Compound, Symmetry, System, Method, Result
PNO, Cc, -, DSH, calculated minimum direct band gap 9.256 eV
Al3As2Sb, I-4m2, -, DD-r²SCANH, calculated minimum direct band gap 2.020 eV
barium disulfide (BaS2), I4/mcm, "biaxial ε∥ = +0.5%, (001) plane", HSE06, calculated minimum direct band gap 2.661 eV
chalcopyrite zinc silicon nitride, -, "biaxial ε∥ = +2%, (110) plane", HISS, calculated minimum direct band gap 5.517 eV; E(ε) − E(0) 11.98 meV atom⁻¹; average in-plane stress (tensile positive) 9.306 GPa
RbSnP, R3m, at the lattice parameters of KSnP, r²SCAN, calculated minimum direct band gap 1.114 eV
Ga3NP2, Imm2, at the lattice parameters of Al3NP2, HSEsol, calculated minimum direct band gap 1.218 eV
YCuSnS3, Ama2, -, TASK, calculated minimum direct band gap 2.282 eV
In3GaSbPAs2, Cm, -, HISS, calculated minimum direct band gap 0.355 eV
MgCdGe2As4, I-4, P = 1 GPa, HSE06, calculated minimum direct band gap 1.129 eV
MgBiO3, R-3, -, WC, calculated minimum direct band gap 1.213 eV
BaHgO2, P63/mmc, -, HSE06, calculated minimum direct band gap 4.026 eV
Hg2Zn4S3Se3, P3m1, -, evGW0@PBEsol, calculated minimum direct band gap 1.289 eV
Mo3WS12, P1, -, RS-DDH+SOC, calculated minimum direct band gap 1.556 eV
BiInF4, C2/c, -, r²SCAN+SOC, calculated minimum direct band gap 1.591 eV
YScIn2N4, I4/mmm, P = 8 GPa, TASK, calculated minimum direct band gap 1.355 eV
CaMgHgF6, Imm2, -, DD-PBE0, calculated minimum direct band gap 7.542 eV
ScAg3As2O8, C2/m, -, HSE06, calculated minimum direct band gap 2.836 eV
ordered ZnS0.5Se0.5, P3m1, under uniaxial strain of +2.25% in the [0001] direction, AM05, calculated minimum direct band gap 1.495 eV
Ga2AlP2As, Cm, -, HSE06, calculated minimum direct band gap 2.382 eV
B2AsSb, R3m, -, HSE06, calculated minimum direct band gap 2.189 eV
B3N2As, I-4m2, under uniaxial strain of -3.6% in the [001] direction, HSE06, calculated minimum direct band gap 2.056 eV
BiAsSe3, R3m, P = 2 GPa, BLYP+D3(BJ), calculated minimum direct band gap 0.202 eV
LaGaSe2, P21, "+3% biaxial strain in (001), no Poisson relaxation", HSE06, calculated minimum direct band gap 1.343 eV; E(ε) − E(0) 17.81 meV atom⁻¹; average in-plane stress (tensile positive) 3.527 GPa
As2SSe2, R-3m, "biaxial ε∥ = -1.5%, (0001) plane", HSE06+D3(BJ), calculated minimum direct band gap 0.866 eV